Simulation summary

When CHC(C)N* on Co/Si-terminated CoSi$_2$(110) is calculated with rev-vdW-DF2, the d(C_ads–Si_surf), shortest is 1.83 angstrom, the d(C_ads–Co_surf), shortest is 2.05 angstrom, the d(N_ads–Si_surf), shortest is 1.77 angstrom, the d(N_ads–Co_surf), shortest is 1.92 angstrom, the r$_{max}$(C–C), adsorbate-internal bonds is 1.48 angstrom and the C–H bond length in the adsorbate is 1.10 angstrom.
When the ionization of [Ba(C$_4$H$_4$O$_6$)(H$_2$O)$_6$] in water to its conjugate base [Ba(C$_4$H$_4$O$_6$)(OH)(H$_2$O)$_5$]⁻ and H⁺ (ligand, in any protonation state: L-tartrate) is calculated with LC-ωPBE-D3(BJ)/SMD//B3LYP-D4 with no outer waters and a literature proton hydration energy (remark: the same calculation in ωB97M-V/SMD missed its lab check; the method's mean absolute error on like measurements is 4.1 log units), the negative base-10 logarithm of the acid dissociation constant at 25 °C is 19.5.
We ran RPBE at r2SCAN's lattice on a missing Zr atom neighboring interstitial H (v$_{Zr}$–H$_{i}$) in zircon (ZrSiO$_4$) (charge -3, C1 symmetry, local vibrational mode: the only one, mainly a stretch of O-H) and found that its wave number within the harmonic approximation is 3472 cm-1.
We ran harmonic transition-state theory on RPBE//rev-vdW-DF2 on *Al(CH$_3$)Cl decomposition to *AlCl + *CH$_3$ over the Al-terminated (110) facet of Al$_3$Ta already covered by 9.3 C adatoms per nm² (in-plane cell area 1.4 nm²) (remark: the surface itself rearranges; the layer rearranges into a higher form than its reference, and a lower one may exist; an adsorbed state may be short-lived; the layer has a lower arrangement that the search missed; the search may have missed a lower arrangement of the layer; may include a further rebuilding of the surface; only an estimate, as no saddle converged; may be too fast, as any rise to the separated fragments isn't counted) and found that its log10 k$_f$(200 °C) in s⁻¹ is 10.1, its log10 k$_f$(300 °C) in s⁻¹ is 10.5 and its log10 k$_f$(400 °C) in s⁻¹ is 10.8.
When the etch step CF4(g) → CF2 (on 1 Al) + 2 F (each on 1 Al) (CF4 breaking its C-F bond) on bare Al(111) surface (surface area of 1.10 nm² per cell) is calculated with r2SCAN+rVV10 (remark: not checked against measurements), the ΔE‡ relative to the adsorbed state is 1.25 eV, the transition-state energy relative to the separated reactants is 1.10 eV, the E$_a$,rev is 2.90 eV and the max_(i<j) (E$_j$ − E$_i$) along the reaction path is 1.25 eV.
When Ga on Sn's site in rutile SnO2 (P42/mnm) (net spin 1 μB at charge 0 and 0 μB at charge -1) is calculated with DD-r2SCAN + one-dimensional multiphonon theory with HSE06 coupling (remark: the carrier changes its orbital on the way; other routes probably dominate; such values missed their lab check badly, and real capture can be far faster), the direct multiphonon-emission cross section for conduction-band electron capture at 300 K, q = 0 is 5.7e-23 cm².
When N on C's site with added H near the interface of nitrided SiO2 on the polar faces of 4H-SiC (6.4 Å into the 4H-SiC from interface 1, the Si face, (0001), of 4H-SiC against nitrided SiO2) is calculated with hybrid DFT (HSE06) (remark: one site in one model; the passivant doesn't stay bonded at the defect), the net spin moment, q = +1 is 1 μ_B and the peak single-atom spin from Hirshfeld population analysis, on H, in the +1 charge state is 0.26 μ_B.
When Ga on Zr's site next to Nb on Zr's site in monoclinic ZrO2 (P21/c) (charge -1, spin 1/2, about C1 symmetry, nucleus: O with 1 Nb at 2.00 Å and 2 Zr at 2.10 to 2.14 Å, 2.0 Å from the atom with the most spin) is calculated with PBEsol on HSE06 geometries, the ¹⁷O isotropic hyperfine coupling constant is 3.62 MHz, the axial component of the ¹⁷O hyperfine tensor, (A∥ − A$_{iso}$)/2 is -3.19 MHz and the Voronoi spin population of the atom is 0.025 electrons.
When interfacial Zr at coincident Cu(111)/Ti(0001) (solute coverage 1 atom per 0.66 nm², 4:3 coincidence cell, 30° rotation, Ti strained -0.6% and -0.6%) is calculated with DFT-PBEsol (remark: not checked against measurements; an idealized interface, with no sites tried inside the Ti), the segregation energy at the preferred site with respect to the substitutional position in bulk Cu (negative = exothermic) is -0.14 eV.
We ran transition-state theory on RPBE with PBEsol's prefactor on a single silver adatom at the B-type step edge, with its triangular microfacet, on titanium (0001) (remark: the same calculation in r2SCAN+rVV10 missed its lab check on barriers) and found that its rate constant k(25 °C) per path for hops along the step's lower edge is 2.4e+09 s⁻¹, its rate constant k(100 °C) per path for hops along the step's lower edge is 8.5e+09 s⁻¹ and its rate constant k(250 °C) per path for hops along the step's lower edge is 3.5e+10 s⁻¹.
We ran HSE06 on r2SCAN+rVV10 geometries on m-phase ZrO$_2$ (P21/c) containing lanthanum at 9.38% and vanadium at 9.38% of all cations (zero external stress, random alloy modelled by one Zr$_{26}$La$_3$V$_3$O$_{64}$ SQS) (remark: not checked against measurements; the polar phase is strongly distorted) and found that its ΔE$_{HOMO}$ relative to the polar Pca2_1 phase, aligned at the anions is -0.03 eV and its CBM position referenced to the CBM of the polar Pca21 phase, using anion alignment is -0.02 eV.
When substitutional Mg on the Si site neighboring substitutional P on the Si site (MgSi–PSi) in 4H-carborundum (polytype 4H, defect charge 0, local symmetry C1) is calculated with HSE06 at r2SCAN's lattice, the d$_{min}$(P–C) at the defect is 1.739 angstrom.
When a kink in the [1-11]-oriented step on the (110) surface of nickel monoaluminide (No. 221) (non-reconstructed vicinal (10 7 -2), kinks 11.6 Å apart, terraces 8.5 Å wide, Al-rich kink (ΔN_Al = +0.5 vs. crystal plus terraces), Al site with CN = 9 (cutoff 2.98 Å)) is calculated with DFT-PBEsol, the atomic shift from the bulk-truncated position perpendicular to the vicinal plane (positive toward the vacuum) is 0.00 angstrom and the average bond length change relative to bulk is 0.2 %.
We ran DFT (r2SCAN) on an In atom (neighbours O at 2.02, 2.08, 2.23 and 2.24 Å; H at 1.79 Å; nearest metal Ga at 2.89 Å; 1.79 Å from the defect) at an O vacancy holding two H (charge +2; as one H on metal and a hydroxyl; the missing O was bonded to 3 In and 1 Ga; nearest metals In at 2.0 Å, In at 2.2 Å, Ga at 2.4 Å, In at 2.8 Å and In at 3.8 Å) in amorphous oxide of In and Ga in the atomic ratio 1:1 (remark: such values missed their lab check, which had only other elements; a learned potential made the glass) and found that its ¹¹⁵In quadrupolar coupling constant C_Q is 227 MHz and its asymmetry parameter η of the electric field gradient tensor is 0.57.
We ran RPBE//rev-vdW-DF2 on the reaction CH3NNH* → CH3NN* + H* on Pt(111) (remark: not checked against measurements) and found that its reaction energy E$_{rxn}$, non-interacting separate adsorbates is -0.32 eV.
We ran HSE06 ΔSCF on r2SCAN geometries on an In atom (with a share of the trapped electrons; neighbours O at 2.18, 2.24, 2.29 and 2.33 Å; nearest metal In at 3.00 Å; 2.67 Å from the defect) at an O vacancy holding one H (charge -1; as H on metal; the missing O was bonded to 3 In and 1 Ga; nearest metals In at 2.1 Å, In at 2.2 Å, Ga at 2.5 Å, In at 2.7 Å and In at 3.6 Å) in amorphous In-Ga oxide (In:Ga = 3:1) (remark: not checked against measurements; a learned potential made the glass; it may ionize in a larger cell; metals trap two of the electrons, and in HSE06 such forms are almost never as stable as charge +1; without the cell's charged background, about 0.2 eV higher per unit of positive charge) and found that its ΔE$_B$(In 3d) with respect to the pristine-film In average is -0.78 eV.
We ran r2SCAN molecular dynamics on a recoiling O atom in InGaZnO4 (layered, Ga/Zn-ordered structure, axes b < a < c, bonded to 3 In and 1 Zn, 182-atom cell at 0 K, kicked about 3° off [010], 43° from pointing at a bonded neighbour, on a line that passes 0.2 Å from the O atom 3.3 Å ahead, one trajectory after a recoil of 14.3 eV) (remark: may be off, as a trajectory didn't conserve energy well; may depend on the k-points and the cell's size) and found that its ΔE$_{pot}$ at 28.71 fs (relative to the pristine crystal) is 9.05 eV, its ΔE$_{pot}$ at 42.85 fs (relative to the pristine crystal) is 10.79 eV, its ΔE$_{pot}$ at 62.14 fs (relative to the pristine crystal) is 10.62 eV, its ΔE$_{pot}$ at 92.6 fs (relative to the pristine crystal) is 11.27 eV, its ΔE$_{pot}$ at 142.03 fs (relative to the pristine crystal) is 10.25 eV and its ΔE$_{pot}$ at 208.13 fs (relative to the pristine crystal) is 9.76 eV.
When substitutional Pt on the Ge site (PtGe) in Ge$_4$SeS$_3$ (No. 2) (at the 2i position of the ordered alloy, a site surrounded by 2 S and 1 Se atoms at 2.48 Å on average) is calculated with r2SCAN+rVV10, the Pt–Ge nearest-neighbour bond length for charge -4 is 2.36 angstrom and the displacement of Pt from the lattice site in charge state -4 is 0.22 angstrom.
We ran DFT (r2SCAN) on an O atom (bonded to 3 Ga; to 1 In and 2 Ga without the defect; 3.42 Å from the defect) at interstitial H (charge +1; as a hydroxyl; nearest metals Ga at 2.4 Å, In at 2.6 Å, Ga at 2.8 Å, Ga at 2.9 Å and In at 3.0 Å) in amorphous In-Ga oxide (In:Ga = 2:1) (remark: such values missed their lab check; a learned potential made the glass) and found that its oxygen-17 quadrupolar coupling C_Q is 4.40 MHz and its asymmetry parameter η of the electric field gradient tensor is 0.43.
When an ordered monolayer of the carboxylic acid C13H26O2 (R-COOH → RCOO* + ½ H2, R = dodecyl) on bare W(110) (4.72 molecules per nm², 1 per cell) is calculated with rev-vdW-DF2 (remark: a carboxylate has bent over, and binds through its carbon too), the average number of molecule–surface bonds is 6 per molecule and the average length of the bonds between the molecule's carbon and surface tungsten is 2.47 angstrom.
When an isolated Ge atom on a single MoSe$_2$ layer is calculated with r2SCAN+rVV10 (remark: not checked against measurements; functionals disagree on its spin), the adsorption energy relative to the free atom (negative = bound) is -1.239 eV.
We ran r2SCAN on HSE06 geometries on interstitial Ta (Ta$_{i}$) in α-aluminum(III) oxide (No. 167) (charge -1, spin 1, about C1 symmetry, nucleus: Al with 6 O at 1.82 to 1.98 Å, 5.03 Å from the atom with the most spin) (remark: this charge is never the stable one; the ground state is unsure; the isotropic part lacks core polarization) and found that its isotropic ²⁷Al HFCC is 10.8 MHz and its ²⁷Al anisotropic hyperfine constant b (A∥ = a + 2b) is 0.68 MHz.
We ran PBEsol on r2SCAN geometries on substitutional Ca on the Ru site (CaRu) in ruthenium monosilicide (No. 221) (remark: not checked against measurements; may not be converged with the cell's size) and found that its Ca impurity formation energy, referenced to bulk Ca and bulk Ru is 4.04 eV.
When the reaction RuO4 → RuO3* + O* (dissociative adsorption) on bare Rh(111) surface (A = 0.99 nm² per surface cell) is calculated with transition-state theory on r2SCAN+rVV10 (remark: this method missed its lab check on barriers; a barrierless path may exist; r2SCAN+rVV10's magnetism here may be an artefact), the log10(k/s⁻¹) from the adsorbed state at 100 °C is 4.7, the log10(k/s⁻¹) from the adsorbed state at 200 °C is 6.4, the log10(k/s⁻¹) from the adsorbed state at 300 °C is 7.5 and the log10(k/s⁻¹) from the adsorbed state at 400 °C is 8.3.